DFT results

PBE0+D3(BJ) gives Al3YLa2O9 (P4/mmm) a calculated band gap of 5.39 eV.
r2SCAN+rVV10 gives MoZrS4 (P2/m) a D(E) averaged from about 0.2 eV below to about 0.2 eV above EF of 0.405 states/eV per atom, a near-EF spin polarization of 42.78 % and a highest spin magnetic moment among all atomic sites of 1.094 Bohr magnetons.
HSE06@PBE predicts that SrLi2SiO4 (P3_121) (+3.38% shear deformation between [11-20] and [1-100]) has a calculated band gap of 6.47 eV.
SevenNet-l3i5 (machine-learned potential) predicts that HfGeO4 (Pc) (remark: without LO-TO splitting) has a top zone-centre optical mode of 757 cm⁻¹.
PET-OMAD-S (machine-learned potential) predicts that ZrGeO4 (Cmmm) (uniaxial strain ε = +1% along [100]) has an E_strained − E_unstrained of 1.156 meV per atom and a uniaxial tensile stress (negative in compression) of 3.297 GPa.
DFT-LDA gives BiCuAuAg (P3m1) (fixed AgAuCuSn cell) a D(E) averaged from about 0.2 eV below to about 0.2 eV above EF of 0.318 states/eV per atom.
rev-vdW-DF2 predicts that GaBS2 (P-6m2) has a calculated band gap of 1.42 eV.
RPBE predicts that hexagonal close-packed Mg (at 1 GPa) has a ρλ along the c-axis of 9.226 10⁻¹⁶ Ω m².
HSE06@PBE gives an atomically thin sheet of GaIn2Sb3S9 a calculated band gap of 1.63 eV.
GGA-PBE gives RbOH (Cmcm) an electron effective mass of 0.47 m0.
mBJ predicts that LuRbSe2 (R-3m) (+4.5% shear deformation between [11-20] and [1-100]) has a calculated band gap of 3.08 eV.
PET-OMat-S (machine-learned potential) predicts that CrMo7N8 (Cm) (-1% (001) biaxial strain) has a volume per atom of 9.8 A^3/atom.
GGA-PBEsol predicts that SnHfO4 (Pmma) (-3% (100) biaxial strain) has a calculated direct gap Eg,dir of 3.299 eV.
GGA-PBEsol predicts that GaScO3 (R32) has a volume per atom of 10.6 A^3/atom.
PBEsol+D3(BJ) predicts that SiPCl (P1) (uniaxial strain ε = +1.6% along [001]) has a directionally averaged hole effective mass (harmonic mean) of 0.369 m0.
HSE06@PBE predicts that InGa3O6 (R32) has a calculated band gap of 3.47 eV. As measured, (In0.25Ga0.75)2O3 (alloy) has a band gap of 4.55 eV (film).